Calculated properties

We ran DFT (r2SCAN) on an In atom (bonded to 6 O; 3.47 Å from the defect) at interstitial H (charge -1; as a hydroxyl; nearest metals In at 2.6 Å, In at 2.7 Å, In at 3.2 Å, In at 3.2 Å and In at 3.4 Å) in amorphous indium zinc oxide with an atomic In:Zn ratio of 1:1 (remark: such values missed their lab check, which had only other elements; a learned potential made the glass; it may ionize in a larger cell; metals trap two of the electrons, and in HSE06 such forms are almost never as stable as charge +1) and found that its quadrupole coupling C_Q of ¹¹⁵In is -173 MHz and its field-gradient asymmetry η is 0.57.
When the gas-phase dissociative electron attachment e⁻ + BCl3(NMe3) → BCl2(NMe3)⁻ (as loosely held pieces) + Cl is calculated with CCSD(T)//ωB97X-D3(BJ) (remark: not checked against measurements), the thermochemical threshold energy at 0 K is 4.82 eV.
We ran r2SCAN-D4//ωB97X-D3(BJ) on the gas-phase dissociative ionization e⁻ + Co(vtms)(CO)2(NO) → Co(vtms)(CO)(NO) + CO⁺ + 2 e⁻ (vtms: vinyltrimethylsilane) (remark: not checked against measurements) and found that its thermochemical threshold energy at 0 K is 15.25 eV.
When interstitial phosphorus (P_i) in wurtzite gallium nitride (space group P63mc) (uncharged defect with 1 unpaired spin, mean over directions) is calculated with PBEsol (partly with r2SCAN force constants) + T-matrix and Boltzmann transport (remark: the same calculation in r2SCAN missed its lab check; leaves out scattering by the defect's spin or reorientation; from a small supercell, whose images affect the defect strongly), the threshold defect concentration (lowering the lattice thermal conductivity at 300 K by 10%) is 4.3e+18 cm⁻³ and the threshold defect concentration (lowering the lattice thermal conductivity at 300 K by 50%) is 6.2e+19 cm⁻³.
We ran HSE06-D3(BJ)//r2SCAN+rVV10 on the reaction Zn(CH3)2(g) → ZnCH3* + CH3* (dissociative adsorption; ZnCH3 goes to the P atom and CH3 to the In atom) at two top atoms that face each other across a trough (bare In and bare P) on clean InP (110) facet (surface cell area 1.47 nm²) (remark: not checked against measurements) and found that its adsorption energy before reaction (negative if bound) is -1.05 eV and its reaction energy (from the separated reactants to the product) is -1.01 eV.
We ran r2SCAN+rVV10 on Rh_3 on hydroxylated monoclinic HfO2(-111) (2.3 terminal, 2.3 bridging OH per nm²) (adsorbed without reacting with the surface) (remark: this method missed its lab check; rests on an intact structure that is metastable against reacting with the surface) and found that its energy of the heaped or upright form less the flat-lying form is 0.35 eV.
We ran BEEF-vdW on rev-vdW-DF2 geometries on an ordered monolayer of the thiol C11H22S (R-SH → RS* + H*, R = undec-10-enyl, H* on a surface anion) on bare AlN(10-10) (2.59 molecules per nm², 2 per cell) (remark: this kind of calculation missed its lab check; such changes were mostly too negative) and found that its change in work function on coating (the step in the vacuum level, with no band bending) is -0.49 eV.
When magnesium diffusion by exchange with a vacancy in Al3Ni2 (space group P-3m1) (substituting for Al, as a complex with a vacant Al site) is calculated with PBEsol on r2SCAN geometries (remark: not checked against measurements; an upper bound; activation energies built on it missed their lab check), the migration barrier (within the (001) plane) is 1.00 eV, the upper bound on the migration barrier (in all three dimensions) is 1.38 eV and the top of the highest hop in which the guest moves (above the lowest guest-vacancy pair) is 0.34 eV.
We ran PBEsol on r2SCAN geometries on tin diffusion by exchange with a vacancy in diniobium nitride (space group P-31m) (substituting for Nb, as a complex with a vacant Nb site) (remark: the same calculation in r2SCAN missed its lab check) and found that its activation energy of diffusion at a fixed vacancy concentration is 2.93 eV.
We ran r2SCAN+rVV10 with HSE06 band edges on a phosphorus atom occupying a gallium lattice site (P_Ga) in AlGaSb2 (space group P-4m2) (chemically ordered alloy) (remark: a charge may not be stable) and found that its highest stable charge is 2 e.
We ran ωB97M-V//ωB97X-D3(BJ) on the gas-phase ligand exchange SiH(N(CH3)2)3 + AlCl3 → SiHCl(N(CH3)2)2 + Al(N(CH3)2)Cl2 (remark: not checked against measurements) and found that its reaction enthalpy at 298 K is 9.9 kJ/mol, its Gibbs energy of reaction at 100 °C and 1 bar is 3.0 kJ/mol, its Gibbs energy of reaction at 200 °C and 1 bar is 1.1 kJ/mol, its Gibbs energy of reaction at 300 °C and 1 bar is -0.7 kJ/mol and its Gibbs energy of reaction at 400 °C and 1 bar is -2.5 kJ/mol.
We ran hybrid DFT (HSE06) on a defect pair of substitutional gold and interstitial sodium (Au_Si–Na_i) in silicon-I (ground-state structure at each charge state q) (remark: the spin is unsure) and found that its change in formation energy at a hydrostatic volume change of -1.5% (charge 0) is 148 meV, its change in formation energy at a hydrostatic volume change of +1.5% (charge 0) is -145 meV, its change in formation energy at -2% biaxial strain in the (001) plane in the most favourable orientation (charge 0) is 70 meV, its change in formation energy at +2% biaxial strain in the (001) plane in the most favourable orientation (charge 0) is -552 meV, its change in formation energy at -1% strain under uniaxial stress along [110] in the most favourable orientation (charge 0) is 4 meV and its change in formation energy at +1% strain under uniaxial stress along [110] in the most favourable orientation (charge 0) is -138 meV.
We ran LAK on r2SCAN geometries on Cd-doped GaAlAs2 (P-4m2, 6.25% of Ga sites substituted, 6.8×10²⁰ cm⁻³) (long-range-ordered alloy, regularly spaced neutral dopants, constrained to the pristine r2SCAN cell, no SO coupling) (remark: the same calculation in HSE06 missed its lab check) and found that its calculated change in the band gap on doping (between the host-like band edges) is -0.063 eV.
We ran PBE0-D3(BJ)//ωB97X-D3(BJ) on the gas-phase dissociative ionization e⁻ + La(NEtMe)2(OH) → La(NEtMe)2⁺ (rearranged) + OH + 2 e⁻ (remark: not checked against measurements) and found that its thermochemical threshold energy at 0 K is 9.50 eV.
We ran r2SCAN+rVV10 on the reaction GaCl3(g) → GaCl2* + Cl* (dissociative adsorption; GaCl2 goes to the Sb atom and Cl to the Al atom) at two bonded surface atoms (bare Al and bare Sb) on clean AlSb (110) facet (surface cell area 1.61 nm²) (remark: this method missed its lab check on barriers; other bonds change too; the saddle may be that of another motion) and found that its reverse barrier is 0.24 eV.
We ran rev-vdW-DF2 on the reaction H2O* → OH* + H* on Mo(321) precovered with 3.0 (CH3)3CN per nm² (1.67 nm² cell) (remark: the layer has a lower arrangement that the search missed; counts from the reactant's rearranged layer; the top may be too high, as its layer is in a higher form than the reactant's; the search may have missed a lower arrangement of the layer) and found that its O-H distance in the transition state (breaking bond) is 1.25 Å, its magnitude of the transition state's imaginary frequency (rigid slab) is 1381 cm-1, its net Bader charge on the adsorbate in the transition state is -0.40 e and its zero-point correction to the forward barrier is -0.19 eV.
We ran DFT (r2SCAN) on an O atom (bonded to 1 In and 3 Zn at 1.96 to 2.24 Å) in amorphous In-Zn oxide (In:Zn = 1:5) (defect-free, quenched sample 6) (remark: such values missed their lab check; a learned potential made the glass) and found that its quadrupole coupling C_Q of ¹⁷O is 3.53 MHz and its field-gradient asymmetry η is 0.43.
When an F atom (bonded to C, and to Zr of the surface; F-C 1.44 Å, F-surface Zr 2.56 Å; one of 2 alike) of intact adsorbed hexafluorobutadiene on bare monoclinic-phase ZrO2 (-111) substrate (adsorbed at an areal density of 0.75/nm²) is calculated with HSE06 ΔSCF on r2SCAN+rVV10 geometries (remark: its lab check passed, but had no case like this; at best metastable, as a reacted form is lower), the core-level F 1s binding energy (from the vacuum level of the adsorbate-free surface, calibrated to one measured line) is 691.79 eV.
We ran DFT (LDA) on (Y, Gd)-codoped ZrO2 in the antipolar Pbca structure (3.12% and 3.12% cation substitution, respectively, with compensating vacancies at 1.56% of O sites) (zero external stress, random alloy modelled by one Zr30YGdO63 SQS) (remark: not checked against measurements) and found that its energy relative to the polar Pca21 phase is -8.4 meV per formula unit.
When the reaction MoN(CO)3* → Mo(CO)3* + N* on Mo/N-terminated β-Mo2N(001) is calculated with harmonic transition-state theory on optB88-vdW//rev-vdW-DF2 (remark: the same calculation in rev-vdW-DF2 missed its lab check on barriers; a ligand is bound by another atom than usual), the log10 of the backward rate constant in s⁻¹ (300 °C, per site at unit coverages) is 8.1.
We ran r2SCAN+rVV10 on V_O near the interface of amorphous Al2O3 deposited on monolayer WSe2 (at a depth of 1.7 Å in amorphous Al2O3 from interface 1, 3-fold coordinated by Al) (remark: one site in one model; shallow levels aren't counted) and found that its stable charge across the gap of monolayer WSe2 is 0.00 e.
We ran HISS on a defect pair of a magnesium atom occupying a silicon lattice site and interstitial hydrogen (Mg_Si–H_i) in beta-silicon nitride (space group P63/m) (μ_tot(q = 0) = 1 μB, μ_tot(q = -1) = 0 μB, q = -1 in a metastable atomic configuration) (remark: this method missed its lab check) and found that its transition level above valence band (0/-1) is 1.33 eV and its transition level below conduction band (0/-1) is 5.29 eV.
We ran DFT (r2SCAN) on a Zn atom (bonded to 4 O; 3.16 Å from the defect) at an O vacancy (charge +2; the missing O was bonded to 2 In and 2 Zn; nearest metals Zn at 2.3 Å, Zn at 2.3 Å, In at 2.7 Å, In at 3.0 Å and Zn at 3.0 Å) in amorphous In-Zn oxide (In:Zn = 1:2) (remark: such values missed their lab check; a learned potential made the glass) and found that its quadrupole coupling C_Q of ⁶⁷Zn is 20.7 MHz and its field-gradient asymmetry η is 0.57.
When a Si vacancy with added H near the interface of SiO2 on Si(001) (model 2) (2.7 Å on the silicon side of interface no. 1) is calculated with HISS (remark: one site in one model; shallow levels aren't counted), the stable charge with the Fermi level at the VBM of Si is 1 e and the stable charge with the Fermi level at the CBM of Si is -1 e.